DFT results

| crystal | symmetry | system | method | remark | result | expt. |
|---|---|---|---|---|---|---|
| Ag1 Ca3 Mg2 | P4/mmm, No. 123 | - | r2SCAN meta-GGA | - | near-Fermi-level density of states (DOS, window half-width ≈ 0.2 eV) 0.790 states/eV per atom; direction-averaged ωp 5.399 eV; ωp (basal plane) 5.441 eV; bare c-axis plasma frequency ωp,c 5.316 eV; orientationally averaged ρλ figure of merit 11.88 10⁻¹⁶ Ω m²; (ρλ)_ab 11.65 10⁻¹⁶ Ω m² | - |
| Al1 Cu1 Nb1 Ni1 | F-43m, No. 216 | - | SCAN | - | near-Fermi-level density of states (DOS, window half-width ≈ 0.2 eV) 0.514 states/eV per atom; average electron speed at the Fermi level 4.019 10⁵ m/s | - |
| Ca1 Ge2 Pt2 | I4/mmm, No. 139 | - | DFT-LDA | - | near-Fermi-level density of states (DOS, window half-width ≈ 0.2 eV) 0.501 states/eV per atom | - |
| Ge2 Pb2 Sn1 | Imm2, No. 44 | - | optPBE-vdW | - | near-Fermi-level density of states (DOS, window half-width ≈ 0.2 eV) 0.217 states/eV per atom | - |
| Mo3 Ru5 | P-6m2, No. 187 | - | r2SCAN meta-GGA | - | near-Fermi-level density of states (DOS, window half-width ≈ 0.2 eV) 0.875 states/eV per atom | - |
| CoNi2Mn | R-3m | - | rev-vdW-DF2 | - | near-Fermi-level density of states (DOS, window half-width ≈ 0.2 eV) 1.653 states/eV per atom; average electron speed at the Fermi level 2.034 10⁵ m/s; spin polarisation of the electronic states near the Fermi level -17.94 %; maximum atom-resolved spin moment 2.166 Bohr magnetons | - |
| Cu1 Ta3 W2 | P4/mmm, No. 123 | - | SOGGA | - | near-Fermi-level density of states (DOS, window half-width ≈ 0.2 eV) 0.923 states/eV per atom | - |
| Ag1 Cu3 Nb6 | Amm2, No. 38 | - | DFT (PBEsol) | - | near-Fermi-level density of states (DOS, window half-width ≈ 0.2 eV) 0.613 states/eV per atom | - |
| MgZn2Al3 | Cmmm | on the lattice of MgZn2Ga3 | OFR2 | - | near-Fermi-level density of states (DOS, window half-width ≈ 0.2 eV) 0.352 states/eV per atom | - |
| LiIn2BiS2 | I-4m2 | - | DFT-LDA | - | near-Fermi-level density of states (DOS, window half-width ≈ 0.2 eV) 0.162 states/eV per atom | - |
| Li1 S7 Se1 | Cm, No. 8 | - | vdW-DF3-opt2 | - | near-Fermi-level density of states (DOS, window half-width ≈ 0.2 eV) 0.258 states/eV per atom | - |
| K2NiF4-type Sr2MnO4 | - | - | DFT (PBEsol) | not the ground state | near-Fermi-level density of states (DOS, window half-width ≈ 0.2 eV) 0.187 states/eV per atom; spin polarisation of the electronic states near the Fermi level 99.87 %; maximum atom-resolved spin moment 2.432 Bohr magnetons | ordered moment = 2.42 μB (K2NiF4 type, for Mn, along c, neutron diffraction) |
| Ag1 Au1 Ti4 | Cmmm, No. 65 | - | DFT-LDA | - | near-Fermi-level density of states (DOS, window half-width ≈ 0.2 eV) 0.716 states/eV per atom | - |
| N2 Nb1 Y1 | R-3m, No. 166 | - | BLYP | - | near-Fermi-level density of states (DOS, window half-width ≈ 0.2 eV) 0.410 states/eV per atom; average electron speed at the Fermi level 4.829 10⁵ m/s | - |
| Ir1 Mn1 V1 | P63/mmc, No. 194 | - | r2SCAN meta-GGA | - | near-Fermi-level density of states (DOS, window half-width ≈ 0.2 eV) 1.065 states/eV per atom | - |
| dimolybdenum nitride | Pnnm, No. 58 | - | OFR2 | - | near-Fermi-level density of states (DOS, window half-width ≈ 0.2 eV) 0.636 states/eV per atom | - |